DFT results

- rhombohedral barium hexafluorostannate in R-3m: r2SCAN+D3(BJ)-ATM mean atomic volume 15.0 Å3/atom